cubic germanium (Ge) (space group Fd$\bar{3}$m, cubic), Sb substituting for Ge at the (111) coherent twin boundary, charge state 0, with its electron or hole retained, as under heavy doping by r²SCAN (VASP) => ΔV$_{rel}$ at a site remote from the fault plane 18.3 Å3
4H-SiC (space group P63mc), Cr on Si's site, in its lowest form at each charge by DD-r²SCAN (remark: not checked against measurements) => relaxation volume in charge state 0 3.0 Å3, biaxial strain coefficient of the formation energy, (001) plane, tensile strain positive, charge state q = 0 -92 meV/%, dE_f/dε (uniaxial stress ∥ [100], tensile ε > 0, q = 0) -37 meV/%
zincblende aluminum arsenide, Al vacancy complexed with the As vacancy, global-minimum configuration found for each charge state by DFT-HSE06 (remark: not checked against measurements) => relaxation volume in charge state 0 -0.2 Å3, biaxial strain coefficient of the formation energy, (001) plane, tensile strain positive, charge state q = 0 1 meV/%, strain derivative of the defect formation energy for uniaxial stress along [110] (tensile strain positive), charge state 0, minimum over defect orientations -15 meV/%, rate of change of the formation energy with uniaxial-stress tensile strain along [110], q = 0, highest value over orientations 16 meV/%
body-centered cubic molybdenum, Ru substitutional complexed with a single vacancy, at the energy minimum of the migration path by DFT-r2SCAN (remark: a rival form or path lies close; the same calculation in PBEsol missed its lab check) => trace of the relaxation volume tensor -7.7 Å3
wurtzite aluminum nitride, substitutional Si impurity at the Al site complexed with the Al vacancy, global-minimum configuration found for each charge state by DD-r²SCAN (remark: not checked against measurements) => relaxation volume ΔV$_{rel}$ of the -1 charge state, Fermi energy at the valence band edge 1.0 Å3, defect relaxation volume in charge state -1 at E$_{F}$ = E$_{CBM}$ -6.1 Å3, sensitivity of the defect formation energy to biaxial tensile strain in the (001) plane, charge state -1, electron chemical potential at the VBM -147 meV/%, strain derivative of the defect formation energy for uniaxial stress along [100] (tensile strain positive), charge state -1, E$_{F}$ at the VBM, minimum over defect orientations -71 meV/%, maximum strain derivative of the defect formation energy over orientations, uniaxial tension along [100], charge state -1, Fermi level at the VBM -27 meV/%
θ-aluminium oxide (space group C2/m, monoclinic), O vacancy, global-minimum configuration found for each charge state by DFT-r2SCAN (remark: not checked against measurements) => relaxation volume ΔV$_{rel}$ of the -1 charge state, Fermi energy at the valence band edge 1.2 Å3, defect relaxation volume in charge state -1 at E$_{F}$ = E$_{CBM}$ -6.0 Å3
monoclinic gallia, Mn interstitial, at the energy minimum of the migration path by DFT-PBEsol (remark: a rival form or path lies close; not checked against measurements) => relaxation volume ΔV$_{rel}$ of the +2 charge state, Fermi energy at the valence band edge 17.1 Å3, defect relaxation volume in charge state +2 at E$_{F}$ = E$_{CBM}$ 31.7 Å3
monoclinic hafnium dioxide (space group P2$_{1}$/c, monoclinic), substitutional C impurity at the O site complexed with the Li interstitial, global-minimum configuration found for each charge state by DFT-HSE06 (remark: not checked against measurements) => relaxation volume in charge state 0 7.1 Å3
c-silicon, Ca interstitial, at the energy minimum of the migration path by DFT-PBEsol (remark: the same calculation in r2SCAN missed its lab check) => relaxation volume ΔV$_{rel}$ of the +2 charge state, Fermi energy at the valence band edge 23.3 Å3, defect relaxation volume in charge state +2 at E$_{F}$ = E$_{CBM}$ 17.2 Å3
rocksalt titanium mononitride (space group Fm$\bar{3}$m, cubic), substitutional Ta impurity at the Ti site complexed with the Ti vacancy, at the energy minimum of the migration path by DFT-PBEsol (remark: not checked against measurements) => trace of the relaxation volume tensor -0.5 Å3
fluorite-type cobalt disilicide, substitutional Re impurity at the Co site by DFT-r2SCAN (remark: not checked against measurements) => trace of the relaxation volume tensor 9.5 Å3, (dE_f/dε_∥)_min over orientations, (001) biaxial strain, tension positive -205 meV/%, biaxial strain coefficient of the defect formation energy ((001) plane, tensile positive), highest value over all orientations -37 meV/%, rate of change of the formation energy with uniaxial-stress tensile strain along [100], lowest value over orientations -64 meV/%, highest slope of formation energy vs. tensile strain among defect orientations, uniaxial stress along [100] 41 meV/%
periclase (magnesia), substitutional B impurity at the Mg site complexed with a substitutional B impurity at the Mg site, global-minimum configuration found for each charge state by DD-r²SCAN (remark: not checked against measurements) => relaxation volume ΔV$_{rel}$ of the -1 charge state, Fermi energy at the valence band edge 10.6 Å3, defect relaxation volume in charge state -1 at E$_{F}$ = E$_{CBM}$ 0.3 Å3